DFT results

r2SCAN+rVV10 predicts that Bi₄GeSe₇ (space group P-3m1) has a percentage lattice strain Δa/a at 1% volume dilatation of 0.17 and a Δc/c0 in percent at a ΔV/V0 of 1% of 0.65. r2SCAN predicts that YSc₂N₃ (space group Immm) has a percentage lattice strain Δa/a at 1% volume dilatation of 0.33, a percent change in lattice parameter b per 1% change in volume of 0.34 and a Δc/c0 in percent at a ΔV/V0 of 1% of 0.33. r2SCAN+rVV10 predicts that SnHPO₄ (space group P2₁/c) has a percentage lattice strain Δa/a at 1% volume dilatation of 0.06, a percent change in lattice parameter b per 1% change in volume of 0.54 and a Δc/c0 in percent at a ΔV/V0 of 1% of 0.41. r2SCAN gives SrCu₄Sn₂ (space group I4/mcm) a percentage lattice strain Δa/a at 1% volume dilatation of 0.37 and a Δc/c0 in percent at a ΔV/V0 of 1% of 0.25. r2SCAN predicts that stannite Cu2CdSnSe4 (space group I-42m) has a percentage lattice strain Δa/a at 1% volume dilatation of 0.32 and a Δc/c0 in percent at a ΔV/V0 of 1% of 0.35. r2SCAN predicts that ZnGeAsP (space group I2₁2₁2₁) has a percentage lattice strain Δa/a at 1% volume dilatation of 0.34, a percent change in lattice parameter b per 1% change in volume of 0.33 and a Δc/c0 in percent at a ΔV/V0 of 1% of 0.33. r2SCAN gives ZnNi(CN)₄ (space group P4₂/mcm) a percentage lattice strain Δa/a at 1% volume dilatation of 0.79 and a Δc/c0 in percent at a ΔV/V0 of 1% of -0.58. r2SCAN gives Ca₉O₂F₁₄ (space group P-3) a percentage lattice strain Δa/a at 1% volume dilatation of 0.32 and a Δc/c0 in percent at a ΔV/V0 of 1% of 0.36. r2SCAN predicts that MgZnO2 (space group R-3m) has a percentage lattice strain Δa/a at 1% volume dilatation of 0.34 and a Δc/c0 in percent at a ΔV/V0 of 1% of 0.33. r2SCAN+rVV10 predicts that ErSeI (space group Pmmn) has a percentage lattice strain Δa/a at 1% volume dilatation of 0.10, a percent change in lattice parameter b per 1% change in volume of 0.02 and a Δc/c0 in percent at a ΔV/V0 of 1% of 0.88. r2SCAN predicts that Na2MgSiO4 (space group Pc) has a percentage lattice strain Δa/a at 1% volume dilatation of 0.43, a percent change in lattice parameter b per 1% change in volume of 0.40 and a Δc/c0 in percent at a ΔV/V0 of 1% of 0.26. r2SCAN predicts that LaPdAu₁₁ (space group C2/m) has a percentage lattice strain Δa/a at 1% volume dilatation of 0.44, a percent change in lattice parameter b per 1% change in volume of 0.39 and a Δc/c0 in percent at a ΔV/V0 of 1% of 0.18. r2SCAN+rVV10 predicts that Cd₅SeS₄ (space group R3m) has a percentage lattice strain Δa/a at 1% volume dilatation of 0.34 and a Δc/c0 in percent at a ΔV/V0 of 1% of 0.33. r2SCAN gives HoAsS (space group Pnma) (remark: In frozen waves, with the same functional and other k-points, the mode nearest to the one at 109 cm⁻¹ lies at 97, so that frequency is doubtful; In frozen waves, with the same functional and other k-points, the mode nearest to the one at 113 cm⁻¹ lies at 97, so that frequency is doubtful) a percentage lattice strain Δa/a at 1% volume dilatation of 0.37, a percent change in lattice parameter b per 1% change in volume of 0.29 and a Δc/c0 in percent at a ΔV/V0 of 1% of 0.33. r2SCAN gives Zr₄GaC₃ (space group P6₃/mmc) a percentage lattice strain Δa/a at 1% volume dilatation of 0.30 and a Δc/c0 in percent at a ΔV/V0 of 1% of 0.40. r2SCAN+rVV10 gives Bi₂TeSe₂ (space group R3m) a percentage lattice strain Δa/a at 1% volume dilatation of 0.16 and a Δc/c0 in percent at a ΔV/V0 of 1% of 0.68. r2SCAN gives YPd₂B₂C (space group I4/mmm) a percentage lattice strain Δa/a at 1% volume dilatation of 0.34 and a Δc/c0 in percent at a ΔV/V0 of 1% of 0.32. r2SCAN gives YCo₂B₂ (space group I4/mmm) a percentage lattice strain Δa/a at 1% volume dilatation of 0.23 and a Δc/c0 in percent at a ΔV/V0 of 1% of 0.53. r2SCAN gives TiPtGa (space group P63/mmc) a percentage lattice strain Δa/a at 1% volume dilatation of 0.18 and a Δc/c0 in percent at a ΔV/V0 of 1% of 0.64. r2SCAN predicts that Sr₂CaO₃ (space group Fddd) has a percentage lattice strain Δa/a at 1% volume dilatation of 0.33, a percent change in lattice parameter b per 1% change in volume of 0.33 and a Δc/c0 in percent at a ΔV/V0 of 1% of 0.33. r2SCAN gives SrNi₂Si (space group Pmmn) a percentage lattice strain Δa/a at 1% volume dilatation of 0.22, a percent change in lattice parameter b per 1% change in volume of 0.33 and a Δc/c0 in percent at a ΔV/V0 of 1% of 0.46. r2SCAN predicts that TaP (space group I41md) has a percentage lattice strain Δa/a at 1% volume dilatation of 0.28 and a Δc/c0 in percent at a ΔV/V0 of 1% of 0.44. r2SCAN gives Sr₃Y(BO₃)₃ (space group R-3) a percentage lattice strain Δa/a at 1% volume dilatation of 0.35 and a Δc/c0 in percent at a ΔV/V0 of 1% of 0.29. r2SCAN predicts that Ir3Si2 (space group P-3m1) has a percentage lattice strain Δa/a at 1% volume dilatation of 0.22 and a Δc/c0 in percent at a ΔV/V0 of 1% of 0.56.